Crystal & Space group & System & Functional & Remark & Result \\
\hline
amorphous 10:1:1 indium-gallium-zinc oxide & - & O atom (bonded to 4 In at 2.09 to 2.30 Å) (the higher in coupling of 2 such), defect-free, quenched sample 6 & LAK on r²SCAN geometries & such values missed their lab check; a learned potential made the glass & ¹⁷O quadrupolar coupling constant C_Q 2.75 MHz \\
MgO & Fm-3m & Sn on Mg's site, charge +1, spin 1/2, about Oh symmetry & HSE & this charge is never the stable one & integrated spin density summed over all Mg sites 0.07 electrons; integrated spin density summed over all O sites 0.60 electrons; integrated spin density summed over all Sn sites 0.33 electrons \\
reaction Ni(tmeda)(CH3)Cl* → Ni(tmeda)Cl* + CH3* on Al-terminated Ni2Al3(10-11) & - & tmeda: tetramethylethylenediamine & harmonic transition-state theory on RPBE//rev-vdW-DF2 & - & log10 of the reverse reaction rate per site in s⁻¹ at unit coverages and 300 °C 1.1 \\
otherwise H-covered Si(001)-2×1 & - & band of the Si-Cl stretch of Cl bonded to Si (mixed with the antisymmetric Si-C stretch of C bonded to four Si; 2 modes per cell) at the reacting site after the step SiH2Cl2(g) → SiH2Cl* + Cl* (at the two atoms of one dimer (bare Si and bare C)), 2.4 nm² cell & rev-vdW-DF2 & the product may have lower forms; less sure, as it couples to atoms that were held & harmonic vibrational frequency (intensity-weighted average) 498 1/cm \\
monoclinic HfO2 & P21/c & vacancy of Hf next to interstitial H, net spin 0 μB at charge -1 and 1 μB at charge -2, in a metastable form at charge -2 & r²SCAN & one charge is never the lowest (negative U); one vibration describes it poorly; from an extrapolated curve; such barriers missed their lab check, and real ones can be far lower & classical thermal barrier for electron capture from the 1D configuration-coordinate model, starting charge state -1 0.05 eV; Marcus electron-capture barrier, q = -1 0.00 eV \\
BF2 adsorbed on Rh(100) & - & - & RPBE//rev-vdW-DF2 & the same calculation in rev-vdW-DF2 missed its lab check & formation energy E_f with respect to gaseous HF, BH3 and H2 -2.98 eV \\
gaseous GaMe(NH2)2 & - & name: diamido(methyl)gallium & G0W0@ωB97X-D3(BJ)//ωB97X-D3(BJ) & not checked against measurements & ionization energy of occupied level 8, counted from the highest, degenerate levels grouped 22.1 eV; ionization energy of occupied level 9, counted from the highest, degenerate levels grouped 24.9 eV; ionization energy of occupied level 10, counted from the highest, degenerate levels grouped 25.5 eV; ionization energy of occupied level 11, counted from the highest, degenerate levels grouped 26.4 eV; ionization energy of occupied level 12, counted from the highest, degenerate levels grouped 26.4 eV \\
pristine GaP(110) surface & - & etch step *GaCl + HCl(g) → *GaCl-Cl + H (on 1 P), where Cl is shared with Ga (HCl splitting its H-Cl bond; once the site has reacted with 1 HCl), 1.25 nm² cell & ωB97M-V//r²SCAN+rVV10 & not checked against measurements; a higher saddle may lie on the way; the saddle covers only a later part of the step & activation barrier from the start of the path 1.10 eV; energy of the TS referenced to the separated reactants -0.51 eV \\